Computed values

According to PBEsol, the hcp Ru (11-22)[1-100] symmetrical tilt grain boundary containing Mg (solute coverage of 1.06 nm⁻²) (remark: the same calculation in r2SCAN missed its lab check) has a segregation energy from its most stable site in bulk Ru (negative if bound) (most stable site) of -0.50 eV.